First-principles data

Q: What does PBE0-1/3 give for Mg₂NiO₃ (Immm, orthorhombic) (-0.5% uniaxial strain along [100])?
A: The volume is 9.1 Å³ per atom.

Q: What does HISS give for Zr2AgGa (P4/mmm)?
A: The volume is 19.2 Å³ per atom.

Q: What does AM05 give for TiTaWMo (Cmm2, orthorhombic)?
A: The volume is 15.9 Å³ per atom.

Q: What does rMS-RPBEl give for CaTi₂Ir₂ (I4/mmm, tetragonal) (at 7.5 GPa)?
A: The volume is 18.5 Å³ per atom.

Task: estimate the DFT-r2SCAN result for ZnCd4S2Se3 (Imm2).
Answer: volume 26.1 Å³ per atom

Q: What does r²SCAN+SOC give for TiTaGaC (P3̄m1, trigonal)?
A: The volume is 13.9 Å³ per atom.

Task: estimate the PET-OMat-S (machine-learned potential) result for CsHf₂N₃ (P3̄m1, trigonal).
Answer: volume 15.4 Å³ per atom

Task: estimate the PET-OMAD-S (machine-learned potential) result for BaLaRh₂Ge₂ (P4mm, tetragonal).
Answer: volume 24.3 Å³ per atom